Calculated properties

Q: What does r2SCAN give for LiNbO3-type lithium osmate?
A: The Os quadrupolar coupling constant CQ (absolute value) is 33.0 MHz and the maximum osmium nuclear quadrupole resonance (NQR) frequency is 16.5 MHz.

Task: estimate the r2SCAN result for Mg2Pd2Pt4B in I4/mmm.
Answer: Pd quadrupolar coupling constant CQ (absolute value) 31.7 MHz, maximum palladium nuclear quadrupole resonance (NQR) frequency 9.51 MHz, main component Vzz of the EFG tensor at Pt -9.75 ×10²¹ V/m² and Pt-site field-gradient asymmetry parameter 0.13

Q: What does r2SCAN give for ZrIr2Si2 in I4/mmm?
A: The Ir quadrupolar coupling constant CQ (absolute value) is 115 MHz, the maximum iridium nuclear quadrupole resonance (NQR) frequency is 57.3 MHz and the main component Vzz of the EFG tensor at Si is -0.34 ×10²¹ V/m².

Q: What does r2SCAN give for LaYPdAu in Amm2?
A: The Au quadrupolar coupling constant CQ (absolute value) is 247 MHz and the maximum gold nuclear quadrupole resonance (NQR) frequency is 124 MHz.